We ran r2SCAN meta-GGA on Ba₂ThTaO₆ in No. 87 and found that its formation energy is -3.32 eV/atom.

When Pt<sub>4</sub>In<sub>3</sub>Ga in No. 25 is calculated with DFT-LDA, the formation energy is -0.52 eV/atom.

When Sc<sub>2</sub>PtGe<sub>6</sub> in No. 65 is calculated with r2SCAN meta-GGA, the formation energy is -0.47 eV/atom.

When potassium metagallate in No. 61 is calculated with r2SCAN meta-GGA, the formation energy is -2.05 eV/atom.

When actinium phosphide in No. 225 is calculated with r2SCAN+rVV10, the formation energy is -1.75 eV/atom.

When In8AsP7 in Pm is calculated with r2SCAN+rVV10, the formation energy is -0.35 eV/atom.

When Nb<sub>4</sub>AsSe in No. 51 is calculated with r2SCAN+rVV10, the formation energy is -0.55 eV/atom.

We ran DFT (PBEsol) on La2OTe2 in Ibam and found that its formation energy is -2.27 eV/atom.

We ran r2SCAN meta-GGA on FeGa<sub>7</sub>N<sub>8</sub> in No. 156 and found that its formation energy is -0.54 eV/atom.

We ran r2SCAN meta-GGA on VPtAl in F-43m and found that its formation energy is -0.64 eV/atom.

We ran r2SCAN meta-GGA on Ca<sub>11</sub>As<sub>4</sub>Se<sub>5</sub> in No. 2 and found that its formation energy is -1.74 eV/atom.

We ran r2SCAN+rVV10 on diindium selenide in No. 164 and found that its formation energy is -0.39 eV/atom.